First-principles data

BaMn2P2 (space group I4/mmm) was studied in r2SCAN, where its density equals 4.82 g/cm³, its energy above competing phases equals -225 meV/atom and its cohesive energy equals 4.10 eV/atom. Within r²SCAN+U, CuNi2PtO5 (space group Cmcm) is found to have a density of 7.78 g/cm³, an energy above competing phases of 175 meV/atom and a states at Fermi level of 0.25 per eV per atom. Within r²SCAN+U, Cu3Co3O8 (space group C2/m) is found to have a density of 6.26 g/cm³. AlO(OH) (space group Pmn2_1) was studied in r2SCAN, where its density equals 3.53 g/cm³, its energy above competing phases equals 26 meV/atom and its cohesive energy equals 5.37 eV/atom. Experimentally, it has a density of 3.533 g/cm³ (δ). Within r2SCAN, Co3Au (space group P-3) is found to have a density of 12.32 g/cm³, an energy above competing phases of 48 meV/atom, a cohesive energy of 4.35 eV/atom and a states at Fermi level of 0.57 per eV per atom. AgGa4P3Se2 (space group C2) was studied in r²SCAN+rVV10, where its density equals 4.88 g/cm³, its energy above competing phases equals 35 meV/atom and its cohesive energy equals 3.61 eV/atom. AlTi3O6 (space group P2_1/c) was studied in r2SCAN, where its density equals 4.48 g/cm³, its energy above competing phases equals 27 meV/atom, its cohesive energy equals 6.64 eV/atom and its states at Fermi level equals 0.17 per eV per atom. TiWS4 (space group P6_3/mmc) was studied in r²SCAN+rVV10, where its density equals 5.40 g/cm³, its energy above competing phases equals 36 meV/atom, its cohesive energy equals 5.45 eV/atom and its states at Fermi level equals 0.15 per eV per atom. Within r2SCAN, CaMnTiN3 (space group Imm2) is found to have a density of 4.42 g/cm³, an energy above competing phases of 10 meV/atom and a cohesive energy of 5.34 eV/atom. Sr8CoBi3N3 (space group P4/mmm) was studied in r²SCAN+rVV10, where its density equals 5.94 g/cm³, its energy above competing phases equals 14 meV/atom, its cohesive energy equals 3.83 eV/atom and its states at Fermi level equals 0.09 per eV per atom. Within r2SCAN, Be2Al6O11 (space group P-1) is found to have a density of 3.75 g/cm³, an energy above competing phases of 62 meV/atom and a cohesive energy of 6.37 eV/atom. Within r²SCAN+rVV10, SnAsS (space group P-3m1) is found to have a density of 5.11 g/cm³, an energy above competing phases of 230 meV/atom, a cohesive energy of 3.32 eV/atom and a states at Fermi level of 0.28 per eV per atom. Hf2VN4 (space group Cmcm) was studied in r2SCAN, where its density equals 9.75 g/cm³, its energy above competing phases equals 114 meV/atom, its cohesive energy equals 6.74 eV/atom and its states at Fermi level equals 0.17 per eV per atom. Within r2SCAN, RbDy2AlO5 (space group P2_1/c) is found to have a density of 5.76 g/cm³. Within r2SCAN, rock-salt VN is found to have a density of 6.05 g/cm³, an energy above competing phases of 132 meV/atom, a cohesive energy of 5.95 eV/atom and a states at Fermi level of 0.80 per eV per atom. Measurements on it find a density of 6.04 g/cm³ (B1 rock-salt, directly measured, not X-ray) and a cohesive energy of 6.24 eV per atom (NaCl type). Within r2SCAN, Pd8Si (space group Pmmn) is found to have a density of 10.76 g/cm³, an energy above competing phases of 50 meV/atom, a cohesive energy of 4.39 eV/atom and a states at Fermi level of 0.68 per eV per atom. W5Be4B2 (space group I4/mmm) was studied in r2SCAN, where its density equals 13.09 g/cm³, its energy above competing phases equals 463 meV/atom, its cohesive energy equals 6.03 eV/atom and its states at Fermi level equals 0.42 per eV per atom. Within r²SCAN+rVV10, Sc2Se3 (space group C2/m) is found to have a density of 4.57 g/cm³ and a cohesive energy of 5.28 eV/atom. Measurements on Sc2Se3 (Fddd) find a cohesive energy of 4.91 eV per atom (heats of formation). Measurements on Sc2Se3 (Sc2S3 type, orthorhombic, Fddd) find a density of 4.55 g/cm³ (298 K). Y2CuHfO6 (space group Ibca) was studied in r2SCAN, where its density equals 6.49 g/cm³, its energy above competing phases equals 106 meV/atom and its cohesive energy equals 6.70 eV/atom. Within r²SCAN+U, BaMgVF6 (space group C2) is found to have a density of 3.94 g/cm³ and an energy above competing phases of 30 meV/atom. CuVF4 (space group P1) was studied in r²SCAN+U, where its density equals 4.27 g/cm³, its energy above competing phases equals 43 meV/atom and its states at Fermi level equals 0.16 per eV per atom. Within r2SCAN, Sc2Ge5 (space group Pmmn) is found to have a density of 5.84 g/cm³, an energy above competing phases of 45 meV/atom, a cohesive energy of 4.39 eV/atom and a states at Fermi level of 0.36 per eV per atom. Hg5Ni3O8 (space group R-3m) was studied in r2SCAN, where its density equals 9.77 g/cm³, its energy above competing phases equals 68 meV/atom and its cohesive energy equals 3.07 eV/atom. Within BEEF-vdW, Cr3CoGa2 (space group P4/mmm) is found to have a density of 7.65 g/cm³, an energy above competing phases of 70 meV/atom and a states at Fermi level of 0.44 per eV per atom.